Computed values

Within r2SCAN+rVV10, the reaction Hf(NMe2)4 → Hf(NMe2)3* + NMe2* (Hf(NMe2)4 = tetrakis(dimethylamido)hafnium) at a full inhibitor layer of trimethylamine (bound by NMe3 → C3H8N* + ½ H2; 3.2 per nm²), less one molecule per cell, on bare Ru(0001) (1.57 nm² cell) (remark: not checked against measurements; from a constrained structure, not a true saddle; the inhibitors move aside, over an unknown barrier) is found to have a transition-state energy (relative to the separated reactants) of -0.55 eV, an activation barrier (from the adsorbed state) of 0.54 eV and a shift of the transition-state energy by the inhibitor (inhibited less uninhibited surface, each at its best site) of 2.65 eV.